Calculated properties

titanium tantalum aluminum carbide (Ti5TaAl2C4) (P3m1, no. 156) | DFT (PBEsol) | a 3.064 Å | c lattice constant 18.50 Å
Al2Si2O7, slab cut parallel to the (001) plane, around 9 Å in thickness, indices relative to the ordered structure's axes, outermost Al exchanged for In | hybrid DFT (HSE06) | calculated electronic band gap 3.53 eV
Pt3NiGeSi3 (Pm, no. 6) | DFT (PBE) | crystallographic density D_x 11.11 g/cm³ | average distance from each atom to its closest neighbor 2.421 Å | a 5.545 Å | b-axis length 3.596 Å | c lattice constant 6.005 Å | β (conventional cell) 90.56 degrees
intermetallic CoAl3 (Pm-3m, no. 221), Pb at the Al position, site fraction 1/24 | revPBE (remark: doubtful: it includes the strain energy of another functional's geometry) | ΔE_sub 2.73 eV
Li8SeS3O16 (P1, no. 1) | DFT (r2SCAN) | mean atomic volume 11.9 Å^3/atom
ordered Ta0.5Nb0.5Se4 (P422, no. 89) | DFT (PBEsol) | a 5.885 Å | c lattice constant 6.356 Å | crystallographic density D_x 6.832 g/cm³ | average distance from each atom to its closest neighbor 2.558 Å | average distance from Nb to its 8 nearest neighbors 2.663 Å
NbW7C8 (Fm-3m) | PET-OMat-S (machine-learned potential) | incompressibility 378 GPa
K4ZnP2 (R-3m), neutral P vacancy, under +1% of biaxial strain in the (0001) plane, 28-atom cell | PBE0 (remark: doubtful) | calculated largest gap near E_F 1.258 eV | total magnetization of the cell 1 μ_B
ordered ZnS0.5Te0.5(11-20) surface (R3m, no. 160), 8.1 Å thick film | HSE06@PBE | calculated electronic band gap 2.75 eV [measured: bulk ZnS0.5Te0.5 (alloy): band gap 2.36 eV]
MnFeNi2 (P4/mmm), Cu substituting for Ni, 25% Cu | DFT (PBE) (remark: doubtful) | mean density of states in a window of roughly ±0.4 eV centred on E_F 0.903 states/eV per atom | near-E_F spin polarization -35.37 % | total magnetization of the cell 14.29 μ_B
Pb2ZrTiO6 (Pmm2), Cl substituting for O (next to 2 Ti), 1 in 24 | HSEsol (remark: doubtful: the moment doesn't fit the electron count, so bands are partly filled on this k-mesh) | calculated largest gap near E_F 3.125 eV | calculated energy separation between the highest filled and lowest empty states 0.000 eV | total magnetization of the cell 0.750 μ_B | largest single-site spin moment (m_max) 0.189 μ_B
ordered ZnTe0.75Se0.25 (P-43m, no. 215) | Stillinger-Weber (force field) | longitudinal sound velocity v_l (polycrystalline) 4.207 km/s | speed of sound (shear waves, polycrystal) 2.149 km/s | Debye temperature from elastic constants 239.3 K
ordered ThAs0.25P0.75 (Im-3m, no. 229) | DFT (r2SCAN) | incompressibility 107 GPa
tantalum niobium vanadium phosphide (TaNbV2P4) (Cm, no. 8) | SevenNet-l3i5 (machine-learned potential) | G_Hill 78.23 GPa | isotropic Young's modulus in the Voigt–Reuss–Hill (VRH) scheme 202.8 GPa | ω_max(Γ) of the simulation cell 380.1 cm⁻¹ | enthalpy of mixing ΔH_mix from the Cm end members TaNb3P4 and TaV3P4 47.49 meV atom⁻¹
GaAsP2Se6 (R3, no. 146), two-dimensional crystal, 1 layer thick | rVV10 | heat of formation -0.01 eV per atom
magnesium metasilicate(100) surface (C2/m, no. 12), 18.8 Å thick film | PBE+D4 | ionization energy 7.70 eV